Simulation summary

GdCo3Pt2 (space group P6/mmm) by PBEsol -> total magnetic moment per atom 2.0 μ_B/atom